{"formula": "Nb2Rh2AsP", "sg": "P21/m", "xc": "HSE06", "volume [Å³/atom]": 14.6}
{"formula": "Bi2WO6", "sg": "P42/mnm", "case": "neutral H interstitial, 36-atom cell", "xc": "r2SCAN", "remark": "doubtful", "largest spin moment on one atom [μB]": 0.744}
{"formula": "Cd3PbSe4", "sg": "Pm, no. 6", "xc": "r²SCAN+rVV10", "remark": "doubtful: it includes the strain energy of another functional's geometry", "energy of formation [eV/atom]": -0.62}
{"formula": "I5In2Tl3", "sg": "C2/m, no. 12", "xc": "MS-B86bl", "remark": "doubtful: it includes the strain energy of another functional's geometry", "energy of formation [eV/atom]": -0.54}
{"formula": "TlSnCl3", "sg": "R-3", "case": "neutral Tl-on-Sn antisite, 30-atom cell, from the pure elements", "xc": "r²SCAN+rVV10", "defect formation energy [eV]": 0.54}
{"formula": "InN6Sc3Y2", "sg": "Pm, no. 6", "case": "neutral indium-on-scandium antisite (InSc) (site 2 of 3), 24-atom cell", "xc": "HSE06", "computed widest gap near the Fermi level [eV]": 1.840, "computed gap between filled and empty levels [eV]": 1.840}
{"formula": "Al4Co2CuRu", "sg": "I4/mmm, no. 139", "case": "(1 0 0) surface plane, 5.9 Å film", "xc": "HSE03", "remark": "doubtful: it includes the strain energy of another functional's geometry", "surface energy [J/m2]": 1.75}
{"formula": "epsilon-FeSi", "sg": "P213", "case": "Cu substituting for Si, 1 in 16", "xc": "r²SCAN+rVV10", "remark": "doubtful: the moment doesn't fit the electron count, so bands are partly filled on this k-mesh", "net spin moment of the cell [μB]": 20.47, "largest spin moment on one atom [μB]": 2.161}
{"formula": "1T-PtSe2", "sg": "P-3m1, no. 164", "case": "iridium atom occupying a platinum lattice site (IrPt), 1 in 18", "xc": "SevenNet-0 (machine-learned potential)", "remark": "doubtful: it includes the strain energy of another functional's geometry", "substitution energy [eV]": 0.30}
{"formula": "AsScSr", "sg": "I4/mmm, no. 139", "xc": "r²SCAN+SOC", "remark": "doubtful: it includes the strain energy of another functional's geometry", "energy of formation [eV/atom]": -1.07}
{"formula": "CaPtAl2", "sg": "R3m", "case": "(11-20) surface, 8.6 Å film", "xc": "PET-MAD-S 1.6 (machine-learned potential)", "surface energy [J/m2]": 1.19}
{"formula": "Al2CuPd6", "sg": "Fmmm, no. 69", "case": "(1 0 0) surface plane, 4.0 Å film", "xc": "r2SCAN", "computed band gap [eV]": 0.00}
{"formula": "Ag4In5", "case": "(100) film, about 10 Å thick", "xc": "HSE06", "remark": "doubtful", "density of states within about 0.2 eV of the Fermi level [states/eV per atom]": 0.250}
{"formula": "Pt2S3Se", "sg": "C2/m", "xc": "HSE06+D3", "lattice constant a [Å]": 15.16, "lattice constant b [Å]": 3.554, "lattice constant c [Å]": 11.55, "density [g/cm³]": 7.576, "mean distance to the nearest neighbour [Å]": 2.388, "β of the conventional cell [°]": 127.2}
{"formula": "S4Sc6Te", "sg": "C2/m, no. 12", "xc": "r2SCAN", "density of states within about 0.4 eV of the Fermi level [states/eV per atom]": 0.572, "shear modulus (Hill average) [GPa]": 51.26, "Young's modulus (Hill average) [GPa]": 128.9, "Poisson's ratio (Hill average)": 0.257, "longitudinal speed of sound in a polycrystal [km/s]": 6.278, "transverse speed of sound in a polycrystal [km/s]": 3.590}
{"formula": "NTiZr", "sg": "Pmmn, no. 59", "case": "carbon atom occupying a nitrogen lattice site (CN), 1 in 8", "xc": "PBEsol", "density of states within about 0.4 eV of the Fermi level [states/eV per atom]": 0.688}
{"formula": "InPt7", "sg": "Fm-3m, no. 225", "case": "lead atom occupying an indium lattice site (PbIn), 1 in 4", "xc": "optPBE-vdW", "density of states within about 0.4 eV of the Fermi level [states/eV per atom]": 1.093}
{"formula": "C4NbSi2W", "sg": "P3m1, no. 156", "case": "(11-20) surface plane, 4.7 Å film", "xc": "vdW-DF2", "remark": "doubtful: it includes the strain energy of another functional's geometry", "surface energy [J/m2]": 1.73}
{"formula": "Zr6Ru5Pd", "sg": "Immm", "xc": "PET-MAD-S 1.6 (machine-learned potential)", "shear modulus (Hill average) [GPa]": 42.32, "Young's modulus (Hill average) [GPa]": 115.0, "Poisson's ratio (Hill average)": 0.358, "longitudinal speed of sound in a polycrystal [km/s]": 4.608, "transverse speed of sound in a polycrystal [km/s]": 2.166, "elastic Debye temperature [K]": 278.1}
{"formula": "Nb2AlW12", "sg": "I4/m", "xc": "r2SCAN", "density of states within about 0.4 eV of the Fermi level [states/eV per atom]": 0.551, "energy of mixing from AlW4 and NbW4 in the I4/m structure [meV/atom]": 26.80}
{"formula": "WMoCuAl5", "sg": "P4/mmm", "case": "neutral W-on-Mo antisite, 32-atom cell, from the pure elements", "xc": "r2SCAN", "defect formation energy [eV]": 0.58}
{"formula": "O6Sn2TiZr", "sg": "I4mm, no. 107", "xc": "PBEsol", "remark": "doubtful", "mean distance from Zr to its nearest neighbour [Å]": 1.897}
{"formula": "BaCoO8V2", "sg": "P-3, no. 147", "case": "(10-10) surface plane, 4.5 Å film", "xc": "r2SCAN", "mean distance to the nearest neighbour [Å]": 1.805, "distance between the film's outermost nuclei [Å]": 3.123, "shortest distance between two atoms [Å]": 1.631}
{"formula": "Au4Cu2Zn3", "case": "(001) film, about 12 Å thick (on the ordered crystal's own axes), with Ag for the outermost Au", "xc": "vdW-DF-cx", "work function [eV]": 4.04}
{"formula": "YPt9Ga2", "sg": "P4/mmm", "case": "neutral Pt vacancy (site 1 of 4), 24-atom cell, from the pure elements", "xc": "PBEsol", "defect formation energy [eV]": 1.70}
{"formula": "As4CdIn2Sn", "sg": "I-42m, no. 121", "case": "gallium atom occupying a tin lattice site (GaSn), 1 in 4", "xc": "LDA", "computed gap between filled and empty levels [eV]": 0.000}
{"formula": "In4GaP3Sb2", "sg": "F222", "case": "Se substituting for Sb, 1 in 6", "xc": "r2SCAN", "computed widest gap near the Fermi level [eV]": 0.200, "computed gap between filled and empty levels [eV]": 0.000}
{"formula": "In3La3NiPt2", "sg": "P-62m, no. 189", "xc": "PET-OMat-S (machine-learned potential)", "lowest optical phonon at the zone centre (negative if imaginary) [cm⁻¹]": 65.49}
{"formula": "Ca3Cu2Zn2P4", "sg": "P-3m1", "case": "neutral Zn-on-P antisite (4-fold site), 44-atom cell, from the pure elements", "xc": "PBEsol", "remark": "doubtful", "defect formation energy [eV]": 2.63}
{"formula": "Cu2ZnSnS4", "sg": "I-4", "case": "Sc substituting for Zn, 1 in 4", "xc": "PBEsol", "computed gap between filled and empty levels [eV]": 0.000}
{"formula": "Al2In6O8Pt", "sg": "Fm-3m, no. 225", "xc": "HSE06", "bulk modulus [GPa]": 148}
{"formula": "K2Se5", "sg": "C2/m, no. 12", "case": "(0 1 0) surface plane, 12.4 Å film", "xc": "HSE12s", "computed smallest direct gap [eV]": 1.581}